r²SCAN run on intermetallic Ti₃Ru (110) surface (Fm-3m), 8.8 Å thick finished: magnetization M = 0.72 μB per atom
r²SCAN run on Mg2In9Sn (P4/mmm), neutral In vacancy (site 2 of 4), 24-atom cell finished: near-Fermi-level density of states (DOS, window half-width ≈ 0.4 eV) = 0.420 states/eV per atom
rMS-RPBEl run on yttrium scandium aluminum oxide Y₃ScAl₄O₁₂ (Pm) (remark: doubtful: it includes the strain energy of another functional's geometry) finished: energy relative to the composition-weighted average of ScAlO₃ and YAlO₃ in their Pnma forms = 9.882 meV/atom
N12 run on GaB₂P₃ (100) surface (Imm2), 6.7 Å thick finished: VBM depth below vacuum = 5.26 eV
vdW-DF2 run on titanium vanadium sulfide TiV₅S₆ (P-31m) finished: E_f = -0.91 eV per atom
MEAM (force field) run on VNi (P4/nmm) finished: bulk elastic modulus = 187 GPa
GGA-PBEsol run on strontium scandium ruthenium oxide Sr₂ScRuO₆ (C2/m), neutral native O interstitial, cell size N_atoms = 30 (remark: not the ground state; doubtful: the moment doesn't fit the electron count, so bands are partly filled on this k-mesh) finished: near-Fermi-level density of states (DOS, window half-width ≈ 0.4 eV) = 0.250 states/eV per atom, spin polarization near EF = 31.11 %, net magnetic moment of the simulation cell (spin only) = 8.618 μ_B, largest local magnetic moment (spin contribution) = 1.529 μ_B
r2SCAN+SOC run on hafnium zirconium tungsten carbide Hf₂ZrW₃C₆ (C2/m), neutral W vacancy (site 2 of 2), 24-atom cell, μi = μi(pure element) (remark: doubtful: it includes the strain energy of another functional's geometry) finished: E_f = 3.52 eV
r²SCAN run on Ga₄Al₂N₅P (R3), As atom occupying a N lattice site (site 3 of 3), 1 out of 10 finished: energy of substitution = 2.70 eV
HSE06 run on intermetallic Ca₂Ni (001) surface (Cmcm), 9.9 Å thick finished: near-Fermi-level density of states (DOS, window half-width ≈ 0.2 eV) = 0.535 states/eV per atom
SevenNet-l3i5 (machine-learned potential) run on calcium lanthanum aluminum nitride Ca₂LaAlN (P4/mmm), neutral La-on-Al antisite, 30-atom cell, μi = μi(pure element) finished: E_f = 1.86 eV
r²SCAN run on beryllium cadmium selenide BeCd₄Se₅ (I-4) finished: bulk elastic modulus = 57 GPa
r²SCAN run on Ca3Pd (Pnma), (100) surface, 7.7 Å film (remark: doubtful) finished: near-Fermi-level density of states (DOS, window half-width ≈ 0.2 eV) = 0.792 states/eV per atom
r2SCAN+D3(BJ) run on lithium gold carbide LiAuC₂ (P-6m2), Cd atom occupying an Au lattice site, 1 out of 12 finished: computed largest gap near EF = 1.260 eV, computed E_LUMO − E_HOMO = 0.000 eV
MACE-MPA-0 (machine-learned potential) run on Ta4ReWMn2 (Pmm2) finished: volume = 15.7 Å³/atom
r²SCAN run on K2Pd3Te4 (Fmmm), (001) surface, 20.2 Å film finished: surface energy σ = 0.08 J/m^2
r²SCAN run on yttrium zirconium arsenide Y₂ZrAs₃ (I4/mmm), (100) slab, 8.0 Å thick finished: vacuum work function = 3.65 eV
r²SCAN run on Hf₂TiSiO₈ (I-4m2), In atom occupying a Si lattice site, 1 out of 4 finished: energy of substitution = 7.90 eV
GGA-PBEsol run on CaRu₂BGe₂ (P4/mmm), Cu atom occupying a Ru lattice site, 1 out of 8 finished: near-Fermi-level density of states (DOS, window half-width ≈ 0.4 eV) = 0.368 states/eV per atom
r2SCAN+D3(BJ) run on intermetallic Au₃CuIn₂Sn₆ (10-10) surface (P-3m1), 7.6 Å thick finished: vacuum work function = 4.22 eV
LDA run on HfZrCGe (P-6m2), neutral Zr vacancy, 32-atom cell, μi = μi(pure element) (remark: doubtful: it includes the strain energy of another functional's geometry) finished: E_f = 5.11 eV
r2SCAN+rVV10 run on L21 FeCo₂Ge, Pd atom occupying a Co lattice site, 1 out of 16 finished: near-Fermi-level density of states (DOS, window half-width ≈ 0.4 eV) = 0.431 states/eV per atom, spin polarization near EF = -33.34 %, net magnetic moment of the simulation cell (spin only) = 48.56 μ_B, largest local magnetic moment (spin contribution) = 3.179 μ_B
r2SCAN-L run on cubic BZO (Pm-3m), Cr atom occupying a Zr lattice site, 1 out of 8 (remark: doubtful: it includes the strain energy of another functional's geometry) finished: energy of substitution = 5.52 eV
GGA-PBEsol run on strontium technetium oxide SrTcO₃ (C2/m), (100) slab, 18.2 Å thick finished: surface energy σ = 0.47 J/m^2
GGA-PBEsol run on Sc₄InC₂S (11-20) surface (P-6m2), 8.4 Å thick finished: surface energy σ = 1.64 J/m^2
LDA run on BaPbZr2O6 (Imm2) finished: computed band-gap energy = 3.30 eV
r²SCAN run on L10 AuCu, Sn atom occupying an Au lattice site, 1 out of 16 finished: near-Fermi-level density of states (DOS, window half-width ≈ 0.4 eV) = 0.274 states/eV per atom
HISS run on Nb₃TeCl₇ (P-3m1), 2D sheet, 1-layer finished: computed minimum direct energy gap = 2.076 eV, reciprocal of the direction-averaged inverse hole effective mass = 5.031 mₑ
r2SCAN+SOC run on hafnium niobium titanium carbide HfNb₂Ti₃C₆ (C2/m), Si atom occupying a C lattice site (site 2 of 2), 1 out of 18 finished: near-Fermi-level density of states (DOS, window half-width ≈ 0.4 eV) = 0.276 states/eV per atom
M08-SO run on barium niobium oxide BaNbO₃ (P6₃/mmc) finished: computed E_LUMO − E_HOMO = 3.526 eV
GGA-PBEsol run on intermetallic Fe₃PtPdNi₃ (P4mm) finished: near-Fermi-level density of states (DOS, window half-width ≈ 0.4 eV) = 1.004 states/eV per atom, spin polarization near EF = -42.81 %, largest local magnetic moment (spin contribution) = 2.930 μ_B
PET-MAD-S 1.6+D3(BJ) (machine-learned potential) run on CdHgAsBr (Pmma), sheet, 1 layer finished: cleavage energy = 0.38 J/m^2